Compound; Case; Functional; Remark; ⁵⁵Mn isotropic hyperfine coupling constant [MHz]; Axial hyperfine constant b(⁵⁵Mn) (A∥ = A_iso + 2b) [MHz]
GaN; Be at an interstitial site neighboring substitutional Mn on the Ga site, charge +2, spin 2, about Cs symmetry, nucleus: Mn with 4 N at 1.93 to 2.21 Å, part of the defect and with the most spin; PBEsol on HSE06 geometries; "transition-metal guests' couplings missed their lab check; the orbital term is left out, and may be large"; -68.9; -19.9